According to HSE06+D3, a sheet of NbS2H (two layers, parallel, S over H) has a calculated energy gap of 2.76 eV.